Calculated properties

Crystal & System & Method & Remark & Binding energy E_b of the gallium 2p3/2 level with respect to the vacuum level of the surface without adsorbates (calibrated to one measured line) [eV] \\
\hline
bare β-Ga2O3 (010) surface & surface Ga atom (bonded to 3 O, and to Cl of the adsorbate; 0.1 Å below the adsorbate-free surface's top heavy atom; one of 2 alike) beside reacted MoO2Cl2 (split into ClMoO2 (on Ga and O) and Cl (on Ga)), coverage = 0.73/nm2 & HSE06 ΔSCF on r2SCAN+rVV10 geometries & its lab check passed, but had no case like this; the surface is metastable, as it has a lower form; its calibration, in a metal, may not carry over; other products may be lower & 1123.87 \\